Calculated properties

[r2SCAN on HSE06 geometries] monoclinic HfO2, niobium dopant on a hafnium site (NbHf), charge 0, spin 1/2, about C1 symmetry, nucleus: Hf with 7 O at 2.05 to 2.24 Å, 3.4 Å from the atom with the most spin (remark: hardly checked against measurements for such a metal; the isotropic part lacks core polarization): isotropic component of the ¹⁷⁷Hf hyperfine tensor = 5.15 MHz, ¹⁷⁷Hf anisotropic hyperfine parameter b (A∥ = a + 2b) = 0.49 MHz